DFT results

Q: What does B3LYP give for a neutral Al-on-B antisite (next to 3 N) in Al3B3N5P [Cm] (36-atom cell) (remark: doubtful: the cells may differ in a second way, such as a distortion that only some of them made, so their differences needn't come from the stated change)?
A: The theoretical largest gap near E$_F$ is 2.945 eV and the theoretical energy separation between the highest filled and lowest empty states is 2.945 eV.